When a freestanding (111)-oriented film of cubic HfO2 (P-43m, 5 cation layers thick) (at +3% biaxial strain, bare, held to its symmetry) is calculated with r2SCAN+rVV10 (remark: not checked against measurements; keeps its phase only while its symmetry is held), the vertical distance from cation layer 1 to cation layer 2, counted from the surface with positive bound charge is 2.789 Å, the vertical distance from cation layer 2 to cation layer 3, counted from the surface with positive bound charge is 2.832 Å, the vertical distance from cation layer 3 to cation layer 4, counted from the surface with positive bound charge is 2.828 Å and the vertical distance from cation layer 4 to cation layer 5, counted from the surface with positive bound charge is 2.785 Å.
We ran r2SCAN+rVV10 on a free-standing (101) film of 8 cation layers cut from polar orthorhombic (Pca21) Hf0.5Zr0.5O2 (polar axis c, Hf and Zr in alternate planes, in-plane lattice relaxed, with areas as cut, bare, faces named by its polarization as cut) (remark: not checked against measurements; the film left that phase as it relaxed, and what it became depends on the search) and found that its vertical distance from cation layer 1 to cation layer 2, counted from the surface with positive bound charge is 1.795 Å, its vertical distance from cation layer 2 to cation layer 3, counted from the surface with positive bound charge is 1.977 Å, its vertical distance from cation layer 3 to cation layer 4, counted from the surface with positive bound charge is 1.992 Å, its vertical distance from cation layer 4 to cation layer 5, counted from the surface with positive bound charge is 1.951 Å, its vertical distance from cation layer 5 to cation layer 6, counted from the surface with positive bound charge is 1.997 Å and its vertical distance from cation layer 6 to cation layer 7, counted from the surface with positive bound charge is 1.953 Å.
We ran r2SCAN+rVV10 on a Pca2_1 ZrO2 (011) slab in vacuum (8 cation layers) (polar axis [001], positive face: F⁻ added, negative face: O → F, 2 each per 38 Å²) (remark: not checked against measurements; it may have no barrier to the lower form; only metastable) and found that its vertical distance from cation layer 1 to cation layer 2, counted from the surface with positive bound charge is 1.546 Å, its vertical distance from cation layer 2 to cation layer 3, counted from the surface with positive bound charge is 1.840 Å, its vertical distance from cation layer 3 to cation layer 4, counted from the surface with positive bound charge is 1.707 Å, its vertical distance from cation layer 4 to cation layer 5, counted from the surface with positive bound charge is 1.728 Å, its vertical distance from cation layer 5 to cation layer 6, counted from the surface with positive bound charge is 1.731 Å and its vertical distance from cation layer 6 to cation layer 7, counted from the surface with positive bound charge is 1.814 Å.